First-principles data

Q: What does PBEsol give for Co$_2$PtPd (Pmmm) (biaxially strained by +0.75% in the (001) plane)?
A: The longest distance from Pd to its first shell of neighbours is 2.659 Å and the strain normal to the (001) plane is -0.471 %.

Task: estimate the PBEsol result for Pd$_2$GeSi (Pmc2$_1$) (under uniaxial strain of -2% in the [001] direction).
Answer: longest distance from Pd to its first shell of neighbours 2.919 Å and mean transverse strain 0.675 %

Task: estimate the r2SCAN result for PtPdSi$_2$ (Pmn2$_1$) (under uniaxial strain of -1.5% in the [100] direction).
Answer: longest distance from Pd to its first shell of neighbours 2.922 Å and mean transverse strain 0.591 %